Relaxed structures from a DFT study of H2 adsorbed on aminated monoclinic HfO2(001), with 3.8 bridging NH2 and 3.8 bridging OH per nm²

They can include metastable forms and reference structures, such as a clean host or a free molecule. Learned potentials proposed many of the starting structures, and made any amorphous part.

A slab (H26Hf32N8O64), relaxed in r2SCAN+rVV10 with the first 40 atoms held:
130
Lattice="10.179 0 0 0 10.3684 0 0 0 29" pbc="T T F"
H 4.284 1.05 5.001
H 9.373 1.047 5
H 4.287 6.232 5
H 9.374 6.232 5.001
H 3.098 2.048 5.49
H 8.188 2.046 5.488
H 3.101 7.231 5.486
H 8.187 7.23 5.488
N 3.767 1.36 5.815
N 8.857 1.359 5.814
N 3.769 6.543 5.813
N 8.856 6.543 5.814
O 4.429 3.962 6.258
O 9.518 3.962 6.258
O 4.428 9.146 6.258
O 9.518 9.146 6.258
H 0.518 0.019 6.366
H 5.608 0.019 6.365
H 0.519 5.203 6.365
H 5.607 5.203 6.369
O 1.145 0.739 6.639
O 6.234 0.739 6.64
O 1.146 5.925 6.638
O 6.234 5.923 6.642
Hf 2.993 4.974 7.156
Hf 8.082 4.974 7.157
Hf 2.992 10.159 7.157
Hf 8.082 10.158 7.157
Hf 5.071 2.413 7.383
Hf 10.161 2.412 7.382
Hf 5.071 7.597 7.383
Hf 10.16 7.596 7.383
O 1.775 3.385 7.637
O 6.864 3.384 7.637
O 1.775 8.568 7.637
O 6.864 8.569 7.637
O 3.574 1.24 8.471
O 8.664 1.239 8.471
O 3.574 6.424 8.47
O 8.663 6.423 8.471
O 4.038 3.897 8.774
O 9.128 3.897 8.774
O 4.038 9.082 8.775
O 9.128 9.081 8.775
O 0.783 1.689 9.327
O 5.871 1.69 9.328
O 0.782 6.873 9.327
O 5.871 6.875 9.329
Hf 2.464 2.776 9.657
Hf 7.554 2.775 9.656
Hf 2.463 7.96 9.657
Hf 7.553 7.96 9.657
Hf 4.698 0.223 10.11
Hf 9.788 0.223 10.111
Hf 4.697 5.407 10.11
Hf 9.787 5.407 10.11
O 1.319 4.298 10.37
O 6.409 4.3 10.368
O 1.32 9.483 10.372
O 6.41 9.485 10.367
O 3.127 1.333 11.048
O 8.218 1.333 11.047
O 3.127 6.518 11.046
O 8.217 6.517 11.046
O 3.624 3.839 11.331
O 8.713 3.839 11.331
O 3.625 9.025 11.334
O 8.715 9.024 11.331
O 0.341 0.87 12.016
O 5.429 0.869 12.014
O 0.341 6.055 12.013
O 5.428 6.052 12.014
Hf 2.057 4.949 12.269
Hf 7.145 4.949 12.267
Hf 2.059 10.135 12.273
Hf 7.146 10.132 12.268
Hf 4.287 2.401 12.721
Hf 9.375 2.401 12.721
Hf 4.287 7.587 12.721
Hf 9.38 7.587 12.721
O 0.889 3.47 13.036
O 5.981 3.468 13.033
O 5.988 8.643 13.025
O 0.896 8.652 13.036
O 2.709 1.279 13.616
O 7.796 1.277 13.612
O 2.708 6.463 13.611
O 7.802 6.461 13.609
O 3.186 3.94 13.9
O 8.275 3.939 13.9
O 3.192 9.129 13.909
O 8.279 9.124 13.9
O 4.96 1.82 14.75
O 4.965 6.997 14.75
O 10.044 1.82 14.756
O 10.053 7.001 14.753
Hf 1.675 2.759 14.986
Hf 6.767 2.758 14.984
Hf 1.68 7.944 14.988
Hf 6.772 7.936 14.98
Hf 3.751 0.22 15.24
Hf 8.837 0.212 15.228
Hf 3.75 5.398 15.225
Hf 8.842 5.395 15.226
O 5.613 4.45 15.693
O 0.525 4.453 15.697
O 0.52 9.636 15.691
O 5.617 9.626 15.667
H 1.147 5.171 15.989
H 6.235 5.168 15.986
H 6.237 10.343 15.966
H 1.142 10.358 15.98
O 2.293 1.221 16.138
O 7.394 1.22 16.139
O 2.318 6.411 16.139
O 7.406 6.404 16.137
N 2.983 3.82 16.554
N 8.072 3.818 16.556
N 2.981 9.009 16.566
N 8.069 9.003 16.557
H 3.657 3.134 16.871
H 8.737 3.125 16.878
H 3.643 8.313 16.888
H 8.734 8.31 16.881
H 2.465 4.121 17.372
H 7.553 4.124 17.371
H 2.453 9.306 17.378
H 7.544 9.303 17.37
H 5.16 1.197 17.68
H 4.433 1.137 17.848

A slab (H26Hf32N8O64), relaxed in r2SCAN+rVV10 with the first 40 atoms held:
130
Lattice="10.179 0 0 0 10.3684 0 0 0 29" pbc="T T F"
H 4.284 1.05 5.001
H 9.373 1.047 5
H 4.287 6.232 5
H 9.374 6.232 5.001
H 3.098 2.048 5.49
H 8.188 2.046 5.488
H 3.101 7.231 5.486
H 8.187 7.23 5.488
N 3.767 1.36 5.815
N 8.857 1.359 5.814
N 3.769 6.543 5.813
N 8.856 6.543 5.814
O 4.429 3.962 6.258
O 9.518 3.962 6.258
O 4.428 9.146 6.258
O 9.518 9.146 6.258
H 0.518 0.019 6.366
H 5.608 0.019 6.365
H 0.519 5.203 6.365
H 5.607 5.203 6.369
O 1.145 0.739 6.639
O 6.234 0.739 6.64
O 1.146 5.925 6.638
O 6.234 5.923 6.642
Hf 2.993 4.974 7.156
Hf 8.082 4.974 7.157
Hf 2.992 10.159 7.157
Hf 8.082 10.158 7.157
Hf 5.071 2.413 7.383
Hf 10.161 2.412 7.382
Hf 5.071 7.597 7.383
Hf 10.16 7.596 7.383
O 1.775 3.385 7.637
O 6.864 3.384 7.637
O 1.775 8.568 7.637
O 6.864 8.569 7.637
O 3.574 1.24 8.471
O 8.664 1.239 8.471
O 3.574 6.424 8.47
O 8.663 6.423 8.471
O 4.038 3.897 8.774
O 9.128 3.897 8.774
O 4.039 9.082 8.775
O 9.127 9.081 8.775
O 0.782 1.69 9.327
O 5.872 1.689 9.328
O 0.782 6.874 9.328
O 5.872 6.874 9.328
Hf 2.464 2.776 9.657
Hf 7.553 2.776 9.657
Hf 2.464 7.96 9.656
Hf 7.553 7.961 9.658
Hf 4.699 0.223 10.111
Hf 9.787 0.223 10.11
Hf 4.697 5.407 10.11
Hf 9.786 5.407 10.11
O 1.319 4.299 10.369
O 6.408 4.298 10.37
O 1.321 9.485 10.367
O 6.41 9.483 10.372
O 3.128 1.333 11.047
O 8.217 1.333 11.048
O 3.128 6.517 11.046
O 8.217 6.518 11.047
O 3.624 3.839 11.331
O 8.713 3.839 11.331
O 3.626 9.024 11.331
O 8.714 9.025 11.334
O 0.34 0.869 12.014
O 5.43 0.87 12.016
O 0.339 6.053 12.014
O 5.43 6.055 12.013
Hf 2.056 4.949 12.267
Hf 7.146 4.949 12.269
Hf 2.056 10.132 12.268
Hf 7.148 10.135 12.273
Hf 4.285 2.401 12.721
Hf 9.376 2.401 12.722
Hf 4.29 7.587 12.721
Hf 9.377 7.587 12.722
O 0.891 3.468 13.034
O 5.978 3.469 13.036
O 0.898 8.643 13.025
O 5.985 8.651 13.036
O 2.706 1.277 13.612
O 7.798 1.279 13.616
O 2.712 6.461 13.609
O 7.797 6.463 13.612
O 3.186 3.94 13.9
O 8.275 3.94 13.9
O 3.189 9.124 13.901
O 8.281 9.129 13.91
O 10.054 6.997 14.75
O 4.955 1.82 14.756
O 10.049 1.82 14.75
O 4.964 7.001 14.754
Hf 1.677 2.758 14.984
Hf 6.764 2.759 14.987
Hf 1.682 7.936 14.98
Hf 6.769 7.944 14.988
Hf 3.747 0.212 15.228
Hf 8.84 0.22 15.241
Hf 3.753 5.396 15.226
Hf 8.839 5.398 15.225
O 0.523 4.45 15.693
O 5.614 4.453 15.697
O 0.527 9.626 15.667
O 5.609 9.636 15.691
H 1.145 5.168 15.987
H 6.236 5.172 15.99
H 1.147 10.343 15.967
H 6.231 10.358 15.98
O 2.304 1.22 16.14
O 7.382 1.221 16.138
O 2.316 6.404 16.137
O 7.407 6.411 16.14
N 2.982 3.818 16.556
N 8.072 3.82 16.554
N 2.979 9.004 16.558
N 8.07 9.009 16.567
H 3.647 3.125 16.878
H 8.746 3.134 16.871
H 3.644 8.311 16.881
H 8.732 8.314 16.89
H 2.463 4.124 17.371
H 7.555 4.12 17.372
H 2.454 9.303 17.37
H 7.542 9.307 17.378
H 0.062 1.186 17.675
H 9.514 1.129 17.842

A slab (H26Hf32N8O64), relaxed in r2SCAN+rVV10 with the first 40 atoms held:
130
Lattice="10.179 0 0 0 10.3684 0 0 0 29" pbc="T T F"
H 4.284 1.05 5.001
H 9.373 1.047 5
H 4.287 6.232 5
H 9.374 6.232 5.001
H 3.098 2.048 5.49
H 8.188 2.046 5.488
H 3.101 7.231 5.486
H 8.187 7.23 5.488
N 3.767 1.36 5.815
N 8.857 1.359 5.814
N 3.769 6.543 5.813
N 8.856 6.543 5.814
O 4.429 3.962 6.258
O 9.518 3.962 6.258
O 4.428 9.146 6.258
O 9.518 9.146 6.258
H 0.518 0.019 6.366
H 5.608 0.019 6.365
H 0.519 5.203 6.365
H 5.607 5.203 6.369
O 1.145 0.739 6.639
O 6.234 0.739 6.64
O 1.146 5.925 6.638
O 6.234 5.923 6.642
Hf 2.993 4.974 7.156
Hf 8.082 4.974 7.157
Hf 2.992 10.159 7.157
Hf 8.082 10.158 7.157
Hf 5.071 2.413 7.383
Hf 10.161 2.412 7.382
Hf 5.071 7.597 7.383
Hf 10.16 7.596 7.383
O 1.775 3.385 7.637
O 6.864 3.384 7.637
O 1.775 8.568 7.637
O 6.864 8.569 7.637
O 3.574 1.24 8.471
O 8.664 1.239 8.471
O 3.574 6.424 8.47
O 8.663 6.423 8.471
O 4.038 3.897 8.774
O 9.128 3.897 8.774
O 4.038 9.082 8.775
O 9.128 9.081 8.775
O 0.783 1.688 9.327
O 5.871 1.69 9.328
O 0.782 6.873 9.327
O 5.871 6.875 9.329
Hf 2.464 2.776 9.657
Hf 7.554 2.775 9.657
Hf 2.463 7.96 9.657
Hf 7.553 7.96 9.657
Hf 4.698 0.223 10.11
Hf 9.788 0.223 10.111
Hf 4.697 5.407 10.11
Hf 9.787 5.407 10.11
O 1.318 4.298 10.37
O 6.409 4.3 10.368
O 1.32 9.483 10.372
O 6.41 9.485 10.367
O 3.127 1.333 11.048
O 8.218 1.333 11.047
O 3.127 6.518 11.046
O 8.217 6.517 11.046
O 3.624 3.839 11.331
O 8.713 3.839 11.331
O 3.624 9.025 11.334
O 8.715 9.023 11.331
O 0.341 0.87 12.016
O 5.429 0.869 12.014
O 0.341 6.055 12.013
O 5.428 6.052 12.014
Hf 2.056 4.949 12.269
Hf 7.145 4.949 12.267
Hf 2.059 10.135 12.273
Hf 7.146 10.132 12.268
Hf 4.286 2.401 12.722
Hf 9.375 2.401 12.721
Hf 4.287 7.587 12.722
Hf 9.379 7.587 12.721
O 0.889 3.47 13.037
O 5.981 3.468 13.033
O 5.987 8.643 13.025
O 0.895 8.652 13.036
O 2.709 1.279 13.616
O 7.796 1.277 13.612
O 2.708 6.463 13.611
O 7.802 6.461 13.61
O 3.186 3.94 13.9
O 8.275 3.939 13.9
O 3.192 9.129 13.909
O 8.279 9.124 13.901
O 4.96 1.82 14.75
O 4.965 6.997 14.75
O 10.044 1.819 14.756
O 10.053 7 14.754
Hf 1.675 2.758 14.987
Hf 6.767 2.758 14.983
Hf 1.68 7.944 14.988
Hf 6.771 7.936 14.98
Hf 3.751 0.22 15.241
Hf 8.837 0.212 15.228
Hf 3.75 5.397 15.225
Hf 8.842 5.395 15.226
O 5.612 4.45 15.692
O 0.524 4.453 15.697
O 0.52 9.635 15.691
O 5.617 9.626 15.667
H 1.147 5.171 15.99
H 6.235 5.168 15.986
H 6.237 10.342 15.967
H 1.142 10.358 15.98
O 2.293 1.22 16.138
O 7.393 1.22 16.14
O 2.317 6.41 16.14
O 7.406 6.404 16.137
N 2.983 3.82 16.554
N 8.071 3.818 16.556
N 2.98 9.008 16.566
N 8.069 9.003 16.558
H 3.658 3.134 16.871
H 8.737 3.125 16.878
H 3.643 8.313 16.888
H 8.734 8.31 16.881
H 2.465 4.12 17.372
H 7.552 4.124 17.371
H 2.453 9.306 17.378
H 7.543 9.303 17.371
H 5.151 1.181 17.672
H 4.422 1.133 17.836
